Calculated properties

Formula, Symmetry, Functional, Remark, Result
ScCo2In, "Fm-3m, #225", SevenNet-l3i5 (machine-learned potential), -, longitudinal speed of sound in a polycrystal 4.656 km/s; transverse speed of sound in a polycrystal 1.722 km/s; elastic Debye temperature 235.7 K
Na3In2GaO6, "P-31m, #162", PBEsol, without LO-TO splitting, top optical phonon 507 cm⁻¹